With HSE06, we obtain for neutral Bi on the Sr site (BiSr) in tetragonal Sr₄Au₃Bi (space group I4/mmm) (simulation box of 32 atoms) a DOS within ~0.4 eV of EF of 0.355 states/eV per atom. Calculations on a S atom occupying a Se lattice site (SSe) (next to 4 Ca and 2 Y) in tetragonal CaYSe₂ (space group P4/mmm) (x_S = 5%) with HSE06 yield a DOS within ~0.4 eV of EF of 0.260 states/eV per atom. Calculations on monoclinic CaCu₃AuAl₈ (space group C2/m) with r2SCAN yield a DOS within ~0.4 eV of EF of 0.215 states/eV per atom. With r2SCAN, we obtain for Au substituting for Pd (next to 8 Pd, 1 Ru and 5 Ti) in Ti3RuPd4 (space group P4/mmm) (1 in 16) a DOS within ~0.4 eV of EF of 0.500 states/eV per atom.